Calculated properties

compound	space group	system	functional	remark	result
tetragonal V5Cr4	I4/mmm	-	r²SCAN-L	-	density of states within about 0.2 eV of the Fermi energy 1.005 states/eV per atom
monoclinic Ti2Nb3Ru5	C2/m	(100) facet, 12.9 Å film	DFT-PBEsol	-	density of states within about 0.2 eV of the Fermi energy 0.767 states/eV per atom
rhombohedral La2CoRhO6	R-3	(11-20) facet, 8.4 Å film	DFT-r2SCAN	-	density of states within about 0.2 eV of the Fermi energy 0.322 states/eV per atom; spin polarization ratio near the Fermi energy -77.42 %; maximum local spin moment 2.764 Bohr magnetons
rhombohedral BiAs3	R-3m	(0001) facet, 7.3 Å film	DFT (LDA)	doubtful	density of states within about 0.2 eV of the Fermi energy 0.192 states/eV per atom
tetragonal CoSn2	I4/mcm	(100) facet, 9.4 Å film	DFT (LDA)	-	density of states within about 0.2 eV of the Fermi energy 0.701 states/eV per atom
tetragonal Ca3Ag2Zn	P4/mmm	(101) facet, 13.8 Å film	DFT (LDA)	-	density of states within about 0.2 eV of the Fermi energy 0.624 states/eV per atom
hexagonal WCoGe	P-62m	(10-10) facet, 5.2 Å film	DFT-PBEsol	-	density of states within about 0.2 eV of the Fermi energy 1.133 states/eV per atom; spin polarization ratio near the Fermi energy -15.14 %; maximum local spin moment 0.513 Bohr magnetons
tetragonal Pt8Ni	I4/mmm	(001) facet, 7.7 Å film	DFT-HSE06	-	density of states within about 0.2 eV of the Fermi energy 0.521 states/eV per atom; spin polarization ratio near the Fermi energy -7.34 %; maximum local spin moment 1.562 Bohr magnetons
tetragonal Mg4YPt2	P42/mnm	(001) facet, 4.4 Å film	DFT-r2SCAN	doubtful	density of states within about 0.2 eV of the Fermi energy 0.712 states/eV per atom
monoclinic Hf2VS2Se4	Cm	free-standing 2D crystal, 2 layers	r²SCAN+D3(BJ)	-	density of states within about 0.2 eV of the Fermi energy 0.315 states/eV per atom; spin polarization ratio near the Fermi energy 71.51 %; maximum local spin moment 1.405 Bohr magnetons
tetragonal NiAu2Zn3	P4/mmm	-	DFT (LDA)	-	density of states within about 0.2 eV of the Fermi energy 0.353 states/eV per atom
MoFe4	I4/mmm	(101) surface, 8.4 Å film	TASK	doubtful	density of states within about 0.2 eV of the Fermi energy 0.682 states/eV per atom; spin polarization ratio near the Fermi energy -16.84 %; maximum local spin moment 3.238 Bohr magnetons
Ba3Au2Ge4	-	(001)-oriented film, about 9 Å thick (on the ordered crystal's own axes), with La for the outermost Ba	rev-vdW-DF2	-	density of states within about 0.2 eV of the Fermi energy 0.815 states/eV per atom
hexagonal Ca6Pd2Ge	P-62m	(10-10) facet, 20.1 Å film	r²SCAN+SOC	-	density of states within about 0.2 eV of the Fermi energy 0.681 states/eV per atom
orthorhombic Co2Pt2Cu	Imm2	(110) facet, 6.4 Å film	HISS	doubtful: the run may have ended in a false, metastable or unconverged electronic or spin state	density of states within about 0.2 eV of the Fermi energy 0.250 states/eV per atom; spin polarization ratio near the Fermi energy -14.77 %; maximum local spin moment 2.468 Bohr magnetons
monoclinic Cu7Al3	C2/m	(110) facet, 10.7 Å film	DFT (LDA)	-	density of states within about 0.2 eV of the Fermi energy 0.326 states/eV per atom